{"compound": "short-circuited Mo(110)/wurtzite Al0.67Sc0.33N(0001)/Mo(110) capacitor", "system": "8 cation planes thick, ordered alloy with zigzag chains of the rarer cation, bcc Mo strained to fit the film, abrupt single-domain model, with Al in place of the metal of the electrode's first plane at its top interface, at the bottom electrode", "method": "r2SCAN+rVV10", "remark": "this method missed its lab check; an electrode reconstructed; includes any change in the interface's bonding", "electron barrier with polarization pointing away from the electrode minus that with it pointing toward the electrode [eV]": -0.42, "effective screening length λ_eff [angstrom]": -0.017}
{"compound": "non-crystalline In-Zn oxide of metal composition In:Zn = 1:2", "system": "Zn atom (bonded to 3 O; to 4 O without the defect; 3.21 Å from the defect) at interstitial H (charge -1; as a hydroxyl; nearest metals Zn at 2.4 Å, Zn at 2.5 Å, In at 2.9 Å, Zn at 3.0 Å and In at 3.1 Å)", "method": "HSE06 on r2SCAN geometries", "remark": "such values missed their lab check; a learned potential made the glass; it may ionize in a larger cell; metals trap two of the electrons, and in HSE06 such forms are almost never as stable as charge +1; includes a lasting rearrangement of the glass", "zinc-67 quadrupolar coupling C_Q [MHz]": 50.1}